crystal	symmetry	system	functional	remark	isotropic ⁹⁵Mo hyperfine coupling a [MHz]	axial ⁹⁵Mo hyperfine coupling b (A∥ = a + 2b) [MHz]
monoclinic HfO2	P21/c	interstitial Mo, charge -1, spin 1/2, about C1 symmetry, nucleus: Mo with 5 O at 2.12 to 2.36 Å and 3 Hf at 2.53 to 2.82 Å, part of the defect and with the most spin	r2SCAN on HSE06 geometries	transition-metal guests' couplings missed their lab check; the orbital term is left out, and may be large	76.2	21.9